Calculated properties

formula  case  theory  remark  Fermi level depth below the valence band maximum (undoped host, rigid-band approximation, same hole concentration) [eV]  density of states at the Fermi energy for a rigid-band model of the pristine host with equal hole density [per eV per cm³]
ZnTe (space group F-43m) doped with P to 1.1×10²¹ cm⁻³ (6.25% substitution of Te)  periodic array of neutral dopants, at the undoped r2SCAN+rVV10 lattice, no spin-orbit coupling  LAK on r2SCAN geometries  not checked against measurements  0.252  7e+21
F-43m CdTe host with nitrogen incorporated at 6.25% of the tellurium lattice positions (9.0×10²⁰ cm⁻³)  periodic array of neutral dopants, at the undoped r2SCAN+rVV10 lattice, no spin-orbit coupling  LAK on r2SCAN geometries  not checked against measurements  0.197  7.2e+21